Q: What does r2SCAN-L give for a (100)-oriented surface of Pt2NiCu3 in C2/m (t_film = 15.6 Å)?
A: The vacuum work function is 4.8 eV.

Q: What does r2SCAN give for VSn2O6 in C2/m?
A: The mass density is 6.017 g cm⁻³, the mean nearest-neighbor separation is 1.975 angstrom, the lattice parameter along the a axis is 14.53 angstrom, the lattice parameter b is 3.134 angstrom, the c-axis lattice parameter is 4.674 angstrom and the interaxial angle β in the conventional cell is 94.74 deg.

Q: What does HISS give for a (010)-oriented surface of ordered In0.8Al0.2N in Cm (t_film = 5.1 Å)?
A: The electron affinity χ is 4.1 eV.

Task: estimate the MS1 result for La6AuAg2 in P-3m1 (remark: doubtful: it includes the strain energy of another functional's geometry).
Answer: heat of formation -0.3 eV per atom

Task: estimate the PBEsol result for a (001)-oriented surface of HfAs in Cmcm (t_film = 10.9 Å).
Answer: DOS near EF (about ±0.2 eV) 0.538 states/eV per atom

Task: estimate the HISS result for a (10-10) surface slab of CsVMo2O8 (thickness ≈ 15 Å, Cr substituted for the outermost Mo).
Answer: net magnetization 0.2 Bohr magnetons per atom

Q: What does HSE06 give for the (100) surface of In3SnBi in C2/m (11.4 Å film)?
A: The DOS near EF (about ±0.2 eV) is 0.348 states/eV per atom.

Task: estimate the HSE12s result for neutral Cd on the Te site (site 1 of 6) in Cd3Hg2ZnTe6 in Pm (24 atoms per supercell).
Answer: theoretical widest DOS gap near the Fermi level EF 0.499 eV and theoretical E_gap (HOMO-LUMO) 0.499 eV

Q: What does r2SCAN give for BaPdGe2 in R-3m?
A: The theoretical electronic band gap is 0.0 eV.

Task: estimate the LDA result for Pt incorporated on the Cd sublattice in zinc-blende CdS (1/16 substitution).
Answer: total magnetic moment per cell 2.003 μ_B and highest spin magnetic moment among all atomic sites 0.837 μ_B

Task: estimate the HSE06+BSE result for a sheet of GeS in P3m1 (2 layers).
Answer: lowest direct exciton binding energy 0.541 eV and lowest dipole-allowed exciton energy 1.944 eV

Q: What does HSE06 give for the (001) surface of LaRuSn in C2/m (14.9 Å film) (remark: doubtful: it includes the strain energy of another functional's geometry)?
A: The E_surf is 0.8 J m⁻².

Q: What does HSE06 give for a (10-10)-oriented surface of Ti6N2O in P-31m (t_film = 17.8 Å)?
A: The vacuum work function is 3.0 eV.

Q: What does PBEsol give for a neutral Ti vacancy (3-fold site) in Ti4SnN2O in P-6m2 (32-atom cell, from the pure elements)?
A: The defect formation enthalpy ΔHf is 2.2 eV.

Q: What does r2SCAN give for Sb incorporated on the As sublattice (9-fold site) in ScRh6As4 in P-6m2 (1/12 substitution)?
A: The lattice parameter along the a axis is 7.277 angstrom, the c-axis lattice parameter is 3.706 angstrom, the mean dopant–neighbour distance over the 9 closest atoms is 2.633 angstrom and the relative change in volume per atom is 1.502 %.

Q: What does r2SCAN give for MnCO3 in P2/c (remark: not the ground state)?
A: The lattice parameter along the a axis is 3.807 angstrom, the lattice parameter b is 4.782 angstrom and the c-axis lattice parameter is 6.083 angstrom.

Q: What does HSE06 give for a (11-20)-oriented surface of NaAcTe2 in R-3m (t_film = 4.7 Å)?
A: The E_surf is 0.4 J m⁻².

Task: estimate the PBEsol+SOC result for a (11-20)-oriented surface of RbGdO2 in R-3m (t_film = 5.3 Å).
Answer: E_surf 1.1 J m⁻²

Q: What does r2SCAN give for Sc incorporated on the Hf sublattice in Hf2Ti2Al3 in Cmmm (1/8 substitution)?
A: The energy of substitution is 0.3 eV.

Q: What does r2SCAN give for a (100)-oriented surface of Sc2Cu2Sn in P4/mbm (t_film = 3.5 Å)?
A: The DOS near EF (about ±0.2 eV) is 0.882 states/eV per atom.

Q: What does HSE12s give for a (100)-oriented surface of Ga2Sn2Bi in P4/mbm (t_film = 8.6 Å)?
A: The DOS near EF (about ±0.2 eV) is 0.391 states/eV per atom.

Task: estimate the r2SCAN+SOC result for a (11-20)-oriented surface of InSnBi in P3m1 (t_film = 5.1 Å).
Answer: theoretical electronic band gap 0.0 eV

Task: estimate the MACE-MPA-0 (machine-learned potential) result for Sn4SeS4 in I4/m.
Answer: Debye temperature ΘD from the average sound velocity 209.5 K

Q: What does PBEsol give for Al incorporated on the Cu sublattice in auricupride (AuCu3) (1/24 substitution) (remark: doubtful)?
A: The DOS near EF (about ±0.4 eV) is 0.305 states/eV per atom.